crystal & symmetry & case & theory & remark & surface energy per unit area [J m⁻²] \\
\hline
Y2Se2Te & Immm & (100) surface, 8.4 Å film & r2SCAN & - & 0.82 \\
PtPd4Ni4 & No. 139 & (110) slab, slab thickness = 11.3 Å & r2SCAN & doubtful: it includes the strain energy of another functional's geometry & 1.74 \\
Zr2PtSi2 & No. 127 & (100) slab, slab thickness = 9.5 Å & PBEsol & - & 2.15 \\
EuIr2Si2 & No. 139 & (100) slab, slab thickness = 6.1 Å & SevenNet-l3i5 (machine-learned potential) & - & 1.52 \\
Ir4Co & No. 166 & (0001) slab, slab thickness = 10.8 Å & PBEsol & - & 2.73 \\
In5PAs4 & Imm2 & (010) surface, 10.7 Å film & r²SCAN+D3(BJ) & doubtful: it includes the strain energy of another functional's geometry & 0.71 \\
La3PdZn & No. 12 & (110) slab, slab thickness = 10.4 Å & SevenNet-l3i5 (machine-learned potential) & - & 0.44 \\
Pt3Sb2 & No. 72 & (110) slab, slab thickness = 22.3 Å & PET-OMAD-S (machine-learned potential) & - & 1.45 \\
UPO4Cl & No. 63 & (001) slab, slab thickness = 7.0 Å & SevenNet-l3i5 (machine-learned potential) & - & 0.34 \\
Tl2Pd3Se4 & No. 69 & (110) slab, slab thickness = 10.8 Å & r2SCAN & - & 0.64 \\
SrScSn & No. 129 & (100) slab, slab thickness = 11.9 Å & MS1 & doubtful: it includes the strain energy of another functional's geometry & 0.88 \\
MgZnTe2 & No. 33 & (010) slab, slab thickness = 8.9 Å & r²SCAN+D3(BJ)+SOC & doubtful: it includes the strain energy of another functional's geometry & 0.40 \\